With r2SCAN+SOC, we obtain for a neutral Ar interstitial in Au7Ag2 (P-31m) (27-atom cell) (remark: doubtful) a density of states within about 0.4 eV of the Fermi energy of 0.289 states/eV per atom. With DFT-r2SCAN, we obtain for the InTeS2(11-20) surface (R-3m, no. 166) (3.8 Å film) (remark: doubtful: the k-points may have missed a band edge, or a crossing of bands) a density of states within about 0.2 eV of the Fermi energy of 0.115 states/eV per atom. Calculations on the CdZnGe2O6(001) surface (C2/c, no. 15) (5.3 Å film) with DFT-r2SCAN yield an average nearest-neighbour interatomic distance of 1.830 angstrom, a height difference between the highest and lowest nuclei in the film of 4.422 angstrom and a minimum distance between any two atoms of 1.695 angstrom. With DFT-HSE06, we obtain for a neutral S-on-W antisite (site 2 of 2) in Ta2W2S3Se5 (P3m1) (36-atom cell, from the pure elements) (remark: doubtful: it includes the strain energy of another functional's geometry) an E_f of 5.30 eV. Calculations on the FePt4Pd4(100) surface (I4/mmm, no. 139) (8.2 Å film) with vdW-DF-cx yield a theoretical band gap of 0.00 eV. With DFT-r2SCAN, we obtain for a (11-20) surface slab of Rb2K2BeAs2 (about 8 Å thick (on the ordered crystal's own axes)) an IP of 2.74 eV. With DFT-HSE06, we obtain for a Ti dopant on a Mo site (site 1 of 2) in alpha-NiMoO4 (1 in 4) a theoretical widest band gap in the vicinity of the Fermi level of 1.905 eV, a theoretical occupied-unoccupied gap of 1.905 eV, a total spin magnetic moment of the cell of 6 Bohr magnetons and a largest single-site spin moment (m_max) of 1.726 Bohr magnetons. In the lab, undoped NiMoO4 (C2/m) shows a band gap of 2.2 eV. Calculations on BaMoFeP2 (I-4m2, no. 119) with mTASK yield a density of states within about 0.2 eV of the Fermi energy of 0.318 states/eV per atom, a spin polarisation near the Fermi level of -31.77 % and a largest single-site spin moment (m_max) of 2.722 Bohr magnetons. Calculations on the MgHfPt2Sb2(110) surface (I-42d, no. 122) (6.7 Å film) with PET-MAD-S 1.6 (machine-learned potential) yield a γ_surf of 1.26 J/m2. With HSEsol, we obtain for the (110) surface of IrGaGe2 (Cmcm) (7.1 Å film) (remark: doubtful) a workfunction of 4.50 eV. With DFT-r2SCAN, we obtain for the YHg3(10-10) surface (P6_3/mmc, no. 194) (11.3 Å film) a γ_surf of 0.83 J/m2. Calculations on the Y2ScIn3Se6(010) surface (C2/m, no. 12) (18.0 Å film) with r2SCAN+rVV10 (remark: doubtful: it includes the strain energy of another functional's geometry) yield a γ_surf of 0.79 J/m2. With DFT-HSE06, we obtain for the ZnInGeAs3(010) surface (Cm, no. 8) (4.1 Å film) a theoretical band gap of 1.86 eV. Calculations on an O dopant on a S site (site 3 of 4) in Ta2WMoS8 (Imm2, no. 44) (1 in 16) with rVV10 yield a density of states within about 0.4 eV of the Fermi energy of 0.343 states/eV per atom. With HSE06+D3(BJ), we obtain for MgCd2SnO4 (Amm2, no. 38) a theoretical occupied-unoccupied gap of 1.260 eV. Calculations on the SnGeSeTe(11-20) surface (R3m, no. 160) (8.4 Å film) with DFT-PBEsol yield an electron affinity χ of 4.10 eV. Calculations on a neutral S-on-W antisite defect in WMoS4 (P-6m2, no. 187) (24-atom cell, from the pure elements) with HSE06+D3(BJ) (remark: doubtful: it includes the strain energy of another functional's geometry) yield an E_f of 6.25 eV. Calculations on the (001) surface of Cs2AgF4 (I4/mmm) (14.4 Å film) with optPBE-vdW yield a density of states within about 0.2 eV of the Fermi energy of 0.464 states/eV per atom. With TM, we obtain for Sb12P2Se14Te7 (R3, no. 146) (far pair) (remark: doubtful: it includes the strain energy of another functional's geometry) an E_int of the pair (< 0 for attraction) of 0.130 eV. Calculations on a Ta dopant on a Nb site in NbRuCu (I4mm, no. 107) (1 in 9) with mBEEF yield a density of states within about 0.4 eV of the Fermi energy of 0.589 states/eV per atom. Calculations on Na2BeGeCl6 (R3, no. 146) with DFT-r2SCAN yield a bulk modulus K of 17 GPa. With RPA@r2SCAN, we obtain for NbCr5RuPd (Pmm2, no. 25) (remark: doubtful: it includes the strain energy of another functional's geometry) a mixing energy relative to Cr6RuPd and Nb6RuPd in the Pm-3 structure of 19.66 meV/atom. With DFT-r2SCAN, we obtain for the Mg3Y3CuSi2(10-10) surface (P-62m, no. 189) (18.5 Å film) a workfunction of 2.98 eV. With DFT-r2SCAN, we obtain for Co substituting for Fe in Ba3RuFe2O9 (P-3m1) (1 in 4) a density of states within about 0.4 eV of the Fermi energy of 0.296 states/eV per atom, a spin polarisation near the Fermi level of 27.95 %, a total spin magnetic moment of the cell of 21.69 Bohr magnetons and a largest single-site spin moment (m_max) of 3.627 Bohr magnetons.